DFT results

According to one-shot HSE06 on r2SCAN+rVV10 orbitals and geometries, a freestanding corundum-type Al$_{2}$O$_{3}$ (α phase, R-3c) nanosheet with (01-12) faces and a thickness of 8 cation layers (orientation given for a 4.8 × 4.8 × 13.0 Å bulk cell, each surface carrying 3 adsorbed H$_{2}$O per 24 Å²) (remark: the same calculation in r2SCAN+rVV10 missed its lab check) has a surface energy (mean of both faces, relative to the crystal and free H2O at 0 K) of -0.4 J/m2 and an energy change from the bare film (per H2O taken up, negative if favorable) of -1.121 eV.

At the r2SCAN+rVV10 level, butylsilane adsorbed on amorphous SiO2 with 4.1 OH per nm² (1.45 nm² cell) (remark: one patch of a glass that a learned potential made; the slab has a lower form) shows a change in the cell's dipole moment on adsorption (positive if its positive end points outward) of -0.02 e Å, a zero-point correction to the adsorption energy of 0.03 eV and a harmonic entropy of adsorption (250 °C, 1 bar) of -175 J/(mol K).

At the r²SCAN level, an O atom (neighbours Ga at 1.85 Å (which has 4 O), Ga at 1.88 Å (4 O), Zn at 1.93 Å (4 O); 2.44 Å from the defect) at interstitial H (charge -1; as H on metal; nearest metals In at 1.8 Å, Ga at 1.8 Å, In at 3.1 Å, Ga at 3.1 Å and In at 3.4 Å) in amorphous In-Ga-Zn oxide (In:Ga:Zn = 3:1:1) (remark: such values missed their lab check; a learned potential made the glass; usually not the lowest form at this charge) shows a quadrupole coupling C_Q of ¹⁷O of 4.80 MHz and a field-gradient asymmetry η of 0.03.

According to HSE06, cation–anion codoped Pca2₁ HfO$_{2}$ (Y on 12.5% of cation sites, F on 6.25% of anion sites) (fully relaxed Hf$_{28}$Y$_{4}$O$_{60}$F$_{4}$ supercell, one special quasi-random structure) (remark: not checked against measurements) has a Hill bulk modulus of 212 GPa and a Hill shear modulus of 108 GPa.

According to r2SCAN-D4//ωB97X-D3(BJ), the gas-phase dissociative ionization e⁻ + MoO2(OMe)2 → MoO2(OMe) + OCH3⁺ (rearranged) + 2 e⁻ (remark: not checked against measurements) has a thermochemical threshold energy at 0 K of 11.56 eV.

At the r²SCAN level, an O atom (neighbours Ga at 1.83 Å (which has 4 O), Ga at 1.91 Å (3 O), Zn at 1.95 Å (4 O); 2.62 Å from the defect) at interstitial H (charge -1; as H on metal; nearest metals Ga at 1.6 Å, Zn at 2.4 Å, Ga at 3.0 Å, Ga at 3.2 Å and Zn at 3.3 Å) in amorphous Ga-Zn mixed oxide with a molar Ga-to-Zn ratio of 1:1 (remark: such values missed their lab check; a learned potential made the glass; usually not the lowest form at this charge) shows a quadrupole coupling C_Q of ¹⁷O of -4.47 MHz and a field-gradient asymmetry η of 0.86.

According to r²SCAN, an In atom (neighbours O at 2.06, 2.12, 2.12, 2.13 and 2.21 Å; H at 2.14 Å; nearest metal Zn at 3.03 Å; 2.14 Å from the defect) at an O vacancy holding two H (charge +1; as two H on metals; the missing O was bonded to 2 In and 2 Zn; nearest metals In at 2.0 Å, In at 2.2 Å, Zn at 2.2 Å, Zn at 2.3 Å and Ga at 3.4 Å) in amorphous InGaZnO4 of low density (5.24 g/cm³) (remark: a learned potential made the glass; this method's Ga and In couplings were 30 to 70% too small in two measured radicals; the isotropic part lacks core polarization; this form is never the stable one in HSE06) has an isotropic ¹¹⁵In hyperfine coupling of -42.6 MHz, a principal ¹¹⁵In hyperfine value (smallest in size) of -41.4 MHz, a principal ¹¹⁵In hyperfine value (middle in size) of -43.0 MHz and a principal ¹¹⁵In hyperfine value (largest in size) of -43.4 MHz.

At the RPBE on rescaled r2SCAN geometries level, a freestanding 1.13 nm (110) film of molybdenum silicide MoSi$_{2}$ (I4/mmm, no. 139) (5 ML thick) (remark: this method missed its lab check on elements' work functions) shows a work function of 4.02 eV.

According to PBEsol on HSE06 geometries, a vacancy–vacancy defect pair (V$_\text{O}$–V$_\text{Zr}$) in monoclinic O$_{2}$Zr (P2$_{1}$/c, no. 14) (charge -1, spin 1/2, on the O site with 3 Zr at a mean 2.09 Å, about C1 symmetry, nucleus: Zr with 7 O at 2.02 to 2.29 Å, 2.15 Å from the atom with the most spin) (remark: this charge is never the stable one; the isotropic part lacks core polarization) has an axial ⁹¹Zr hyperfine coupling b (A∥ = a + 2b) of 0.55 MHz.

At the r2SCAN+rVV10 level, N$_{2}$O on the hydroxylated (0001) surface of hexagonal La$_{2}$O$_{3}$ carrying 10.0 OH groups per nm² (molecular adsorption, coverage 0.83 nm⁻²) (remark: one of several forms of this termination; the surface is metastable, as it has a lower form) shows a deformation energy of the surface of 0.03 eV, a deformation energy of the adsorbate of 0.00 eV, an interaction energy of the deformed adsorbate and surface of -0.37 eV, a nonlocal dispersion term of the adsorption energy of -0.18 eV, a zero-point energy change on adsorption of 0.02 eV and a highest harmonic wavenumber of the adsorbate of 2349 cm-1.

According to HSE06, C interstitial near SiO$_{2}$ on polar-face 4H-SiC (d = 0.5 Å on the 4H-SiC side of interface 1 with SiO$_{2}$, Si face (0001), bonding 2C+1Si (q = +2), 1C+3Si (q = -2)) (remark: one site in one model) has a net spin moment (charge state -1) of 1 μB, a length of the C atom's shortest bond, to C (charge state -1) of 1.48 Å, an intrinsic atomic orbital (IAO) charge of the C atom (charge state -1) of -0.90 e and a largest Hirshfeld spin of one atom, on C (charge state -1) of 0.52 μB.

At the RPBE level, the Σ85 (920)[001] symmetric tilt grain boundary in fcc Cu (remark: the same calculation in r2SCAN missed its lab check) shows a grain boundary energy of 0.801 J/m².

At the HSE06 level, a Mn-on-Si substitution in β-N$_{4}$Si$_{3}$ (charge -2, spin 5/2, about Cs symmetry, nucleus: N with 3 Si at 1.73 to 1.76 Å, 3.05 Å from the atom with the most spin) shows an isotropic ¹⁴N hyperfine coupling a of 0.67 MHz, an axial ¹⁴N hyperfine coupling b (A∥ = a + 2b) of 0.31 MHz, a quadrupole coupling eQVzz/h of ¹⁴N of -2.43 MHz, a field-gradient asymmetry η of 0.08, a net spin on the atom (in its Voronoi cell) of 0.017 electrons and a net s spin on the atom (in its PAW sphere) of 0.001 electrons.

At the RPBE//rev-vdW-DF2 level, the reaction TiCl4* + SiI3* → TiCl3* + SiClI3* on Si-terminated C49-TiSi2(021) (axes a < c < b) (remark: this method puts whole depositions too far uphill; the surface itself rearranges; an adsorbate has partly split) shows a reaction energy (each species adsorbed separately) of 0.33 eV.

At the a collision-limit estimate on ωB97M-V//PBE0-D3(BJ) level, the gas-phase reaction SiH3F → SiH2F + H (remark: not checked against measurements) shows a log10 of an upper bound on the high-pressure rate constant in s⁻¹ (200 °C) of -26.4, a log10 of an upper bound on the high-pressure rate constant in s⁻¹ (300 °C) of -18.8 and a log10 of an upper bound on the high-pressure rate constant in s⁻¹ (400 °C) of -13.4.

At the scalar-relativistic r2SCAN level, an isolated neutral Zr–Ba atom pair (lowest state found, a positive value means Ba is the positive end of the dipole) shows a dipole moment (0.8 Å apart) of 1.66 D, a dipole moment (0.9 Å apart) of 3.20 D, a dipole moment (1 Å apart) of 3.69 D, a dipole moment (1.1 Å apart) of 3.04 D, a dipole moment (1.2 Å apart) of 1.90 D and a dipole moment (1.3 Å apart) of 0.76 D.

According to r2SCAN+rVV10, acetic acid adsorbed on amorphous HfO2 with 6.7 F per nm² (coverage 0.84 per nm², reacted: split into C2H3O2 (on Hf) and H (on O), 1 O-H bond opened) (remark: not checked against measurements; one small patch, and a learned potential made the glass; the surface is metastable, as it has a lower form; other products may be lower) has a reactive adsorption energy from the gas (negative if exothermic) of -1.80 eV.

According to RPBE//r2SCAN+rVV10, the reaction SiH3CH3(g) → SiH3* + CH3* (dissociative adsorption) at two bonded surface atoms (bare Si and bare Si) on H-covered Si(110) surface, apart from the reacting sites (in-plane supercell area 1.25 nm²) (remark: r2SCAN+rVV10 missed its lab check on barriers) has an activation barrier (from the adsorbed state) of 1.38 eV, a transition-state energy (relative to the separated reactants) of 1.49 eV, a reverse barrier of 2.92 eV and an overall barrier (largest rise from any state to a later one) of 1.49 eV.

According to r2SCAN+rVV10, a free-standing (210) film of 4 cation layers cut from brookite (Pbca) TiO2 (indexed on a 9.2 × 5.4 × 5.1 Å cell, bare) (remark: not checked against measurements; the k-mesh can miss a band edge) has an ionisation energy (mean of both faces) of 7.56 eV, an electron affinity (mean of both faces) of 4.83 eV and a computed band gap (counting any surface states) of 2.7 eV.

At the B2GP-PLYP-D3(BJ)//ωB97X-D3(BJ) level, the gas-phase dissociation GaMe2(GeH3) → GaMe(GeH3) + CH3 (remark: not checked against measurements) shows a bond dissociation energy at 0 K of 3.09 eV.

According to RPBE//rev-vdW-DF2, the reaction 1/2 [RhCl3]2(g) + 3/2 SiH4(g) → Rh(s) + 3/2 SiCl2(g) + 3 H2(g) (remark: this method missed its lab check, putting depositions too far uphill) has an electronic reaction energy of -1.72 eV, a reaction free energy with each gas at 1 bar (200 °C) of -3.35 eV, a reaction free energy with each gas at 1 bar (300 °C) of -3.65 eV and a reaction free energy with each gas at 1 bar (400 °C) of -3.96 eV.

At the HSE06 on r2SCAN geometries level, an O atom (bonded to 2 In and 1 Ga; 1.89 Å from the defect) at interstitial H (charge +1; as a hydroxyl; nearest metals Ga at 2.4 Å, In at 2.6 Å, Zn at 2.6 Å, Ga at 2.8 Å and In at 3.1 Å) in a-In–Ga–Zn–O with cation ratio In:Ga:Zn = 3:2:1 (remark: such values missed their lab check; a learned potential made the glass) shows a quadrupole coupling C_Q of ¹⁷O of 4.24 MHz.

At the transition-state theory on ωB97M-V//PBE0-D3(BJ) level, the gas-phase reaction ZrCl3(OEt) → ZrCl3(OH) + C2H4 (remark: not checked against measurements) shows a log10 of the high-pressure rate constant in s⁻¹ (200 °C) of -14.6, a log10 of the high-pressure rate constant in s⁻¹ (300 °C) of -9.6 and a log10 of the high-pressure rate constant in s⁻¹ (400 °C) of -6.1.

According to r2SCAN+rVV10, Gd-doped wurtzite GaN with Gd on 25% of cation sites (fully relaxed Ga$_{36}$Gd$_{12}$N$_{48}$ supercell, one special quasi-random structure) has a density of 6.814 g/cm³, an effective polar phonon frequency (perpendicular to c) of 490 cm-1 and an effective polar phonon frequency (along c) of 428 cm-1.

At the harmonic transition-state theory on optB88-vdW//rev-vdW-DF2 level, the surface reaction Al(CH$_{3}$CH(CH$_{2}$)CH$_{3}$)3(ads) + RhCl(CO)$_{2}$(ads) → Al(CH$_{3}$CH(CH$_{2}$)CH$_{3}$)3Cl(ads) + Rh(CO)$_{2}$(ads) on Al/Rh-terminated RhAl(110) (remark: the same calculation in rev-vdW-DF2 missed its lab check on barriers; only an estimate, as no saddle converged) shows a log10 of the forward rate constant in s⁻¹ (200 °C, per site at unit coverages) of 0.4, a log10 of the forward rate constant in s⁻¹ (300 °C, per site at unit coverages) of 2.7, a log10 of the forward rate constant in s⁻¹ (400 °C, per site at unit coverages) of 4.2 and a log10 of the backward rate constant in s⁻¹ (300 °C, per site at unit coverages) of -1.8.

According to ωB97M-V//ωB97X-D3(BJ), gaseous HfCp(OMe)3 (name: (cyclopentadienyl)trimethoxohafnium) (remark: not checked against measurements; the ion is at best metastable) has an adiabatic electron affinity of -0.82 eV and an anion vertical detachment energy of 0.73 eV.

At the r2SCAN + Boltzmann transport with a constant relaxation time level, the barium nickel phosphide BaNi$_{2}$P$_{2}$ (I4/mmm, no. 139) (cell and coordinates from the r²SCAN meta-GGA) (remark: this method missed its lab check on Hall coefficients for a constant mean free path; a component's sign depends on the scattering that is assumed; so anisotropic that a polycrystal's value can lie far from the mean) shows an ordinary weak-field Hall coefficient at 295 K (negative if electron-like) (field along a) of -0.809 ×10⁻¹⁰ m³/C, an ordinary weak-field Hall coefficient at 295 K (negative if electron-like) (field along c) of -0.182 ×10⁻¹⁰ m³/C and an ordinary weak-field Hall coefficient at 295 K (negative if electron-like) (averaged over directions) of -0.600 ×10⁻¹⁰ m³/C.

At the ωB97M-V//ωB97X-D3(BJ) level, gas-phase fragmentation of the MnO$_{3}$Cl⁻ anion to MnO$_{2}$Cl⁻ and atomic oxygen (remark: not checked against measurements; unsure, as CCSD(T) disagrees; the double hybrid and the other functionals disagree; a ground state's spin is unsure) shows a dissociation energy at 0 K of 2.97 eV.

According to rev-vdW-DF2//r2SCAN+rVV10, the reaction [C4H9S]* + Ru(dmbd)(CO)3 → [C4H9S]Ru(dmbd)(CO)2* + CO (Ru(dmbd)(CO)3 = tricarbonyl(2,3-dimethylbutadiene)ruthenium) at a full inhibitor layer of butanethiol (bound by BuSH → C4H9S* + ½ H2; 5.6 per nm²), less one molecule per cell, on bare TiN(100) slab (in-plane cell area 1.78 nm²) (remark: not checked against measurements; a spectator ligand has slipped on or left its metal; the reference layer relaxed to a lower form; the separated products may be too high) has a reaction energy (from the separated reactants to the separated products) of 2.35 eV.

At the HSE06 level, interstitial O in non-crystalline Ga-Zn oxide of metal ratio Ga:Zn = 5:1 (at a site where it rests at charge 0 as a peroxide ion, with O bonded to Ga at 1.90 Å, and O bonded to Ga at 1.92 Å, Ga at 2.01 Å) (remark: a learned potential made the glass; not checked against measurements, and a related check on crystals missed; a single hole may be bound too weakly; one site in one model) shows an effective correlation energy U of -0.78 eV.

According to r²SCAN, the Σ17[1-10](334) symmetric tilt GB in BCC W has a radius of the largest interstitial hole, to the nearest nucleus of 2.18 Å.

According to r2SCAN+rVV10, one N2 molecule in low-k organosilicate glass (SiCOH) with a 1:3 CH3:Si ratio (Si$_{30}$C$_{10}$O$_{55}$H$_{30}$ supercell) (bottleneck geometry for a single cell: centre to nearest atom of the empty glass 1.34 Å, shortest guest–glass separation N···H 2.47 Å) (remark: not checked against measurements; the glass is a bond-switching model; a structure isn't fully relaxed) has a barrier to diffusion (highest point of the easiest path through the glass, relative to the lowest site) of 0.73 eV.